Calculated properties

1. Ag₂ZnSnS₄ (001) covered by Ca (100): r²SCAN+rVV10 (remark: this method failed a lab check: work of separation) work of interfacial separation 4.02 J m⁻²
2. SnO₂ (110) covered by K₂PtCl₆ (110): r²SCAN+rVV10 work of interfacial separation 0.384 J m⁻², shortest interatomic distance across the interface 2.44 Å, interface dipole -0.319 eV
3. La₀.₅Y₀.₅Al₀.₅In₀.₅O₃/LaAlO₃ heterojunction, strained to NdGaO₃ (001): a dielectric-dependent hybrid + spin-orbit coupling valence band offset Ev(La₀.₅Y₀.₅Al₀.₅In₀.₅O₃) − Ev(LaAlO₃) -0.242 eV, calculated bandgap of La₀.₅Y₀.₅Al₀.₅In₀.₅O₃ 6.42 eV, calculated bandgap of LaAlO₃ 5.44 eV
4. V3Hf on amorphous ZrO2: DFT (r2SCAN) (remark: a learned potential made the glass; this method failed a lab check: effective work function on HfO₂) effective metal work function 3.73 eV
5. two-layer Au₂Se₃O₁₀: r²SCAN+rVV10 (remark: this method failed a lab check: normal stiffness) perpendicular interlayer spring constant per unit area (k⊥) 92.9 GPa/nm
6. AlAs0.9375Sb0.0625/Al0.5Ga0.5As0.875Sb0.125 on InP(001): HSE06 + spin-orbit coupling conduction band offset Ec(Al₀.₅Ga₀.₅As₀.₈₇₅Sb₀.₁₂₅) − Ec(AlAs₀.₉₃₇₅Sb₀.₀₆₂₅) 0.0852 eV, valence band offset Ev(AlAs₀.₉₃₇₅Sb₀.₀₆₂₅) − Ev(Al₀.₅Ga₀.₅As₀.₈₇₅Sb₀.₁₂₅) -0.320 eV, calculated bandgap of AlAs₀.₉₃₇₅Sb₀.₀₆₂₅ 1.56 eV, calculated bandgap of Al₀.₅Ga₀.₅As₀.₈₇₅Sb₀.₁₂₅ 1.32 eV
7. cubic LaAlO₃ (100) covered by SrHg (100), fit 3: r²SCAN+rVV10 with HSE06 band edges (remark: this method failed a lab check: a barrier's change between two metals on one substrate) n-type barrier height 0.417 eV, p-type barrier height 4.45 eV
8. AlInP₂ (100) [zincblende (110)] covered by Mo₃Al₂C (110): r²SCAN+rVV10 (remark: this method failed a lab check: work of separation) work of interfacial separation 2.15 J m⁻²
9. R-3c LaAlO3(01-12) on Pca21 Bi2MoO6(100): r²SCAN+rVV10 shortest interatomic distance across the interface 1.92 Å
10. aluminum: DFT (r2SCAN) W_adh with a sapphire (0001) substrate from r²SCAN 0.66 J m⁻²
11. Bi₂O₂Te (101) covered by La₄O₄Se₃ (100): r²SCAN+rVV10 work of interfacial separation 0.685 J m⁻², shortest interatomic distance across the interface 2.49 Å, interface dipole 0.120 eV
12. RbTbSe₂ (0001) covered by AcH₂ (111): r²SCAN+rVV10 (remark: this method failed a lab check: work of separation) work of interfacial separation 0.186 J m⁻²